First-principles data

We ran SevenNet-0 (machine-learned potential) on the (010) surface plane of CrMoAs2 in Pmc2_1 (6.2 Å thick layer) and found that its E_surf is 1.93 J/m^2.